Simulation summary

G0W0@ωB97X-D3(BJ)//ωB97X-D3(BJ) run on gaseous Pt(OH)(Me-amd), name: (N,N'-dimethylacetamidinato)(hydroxo)platinum (remark: not checked against measurements) finished: binding energy of occupied level 25 counted down from the HOMO, degenerate levels counted once = 30.0 eV
G0W0@ωB97X-D3(BJ)//ωB97X-D3(BJ) run on gaseous Fe(CO)3(py), name: tricarbonyl(pyridine)iron (remark: not checked against measurements) finished: binding energy of occupied level 25 counted down from the HOMO, degenerate levels counted once = 25.2 eV, binding energy of occupied level 26 counted down from the HOMO, degenerate levels counted once = 26.2 eV, binding energy of occupied level 27 counted down from the HOMO, degenerate levels counted once = 30.2 eV, binding energy of occupied level 28 counted down from the HOMO, degenerate levels counted once = 33.6 eV